clean tetragonal W2N(001) with a β-Mo2N-type structure, reaction HfCl4 → HfCl3* + Cl*, 1.46 nm² cell by r²SCAN+rVV10 (remark: the slab has a lower form) -> Hf-Cl distance at the transition state (a bond that the reaction breaks) 4.16 Å, lower bound on the transition state's imaginary frequency 66 cm-1, zero-point correction to the transition-state energy (relative to the separated reactants) 0.02 eV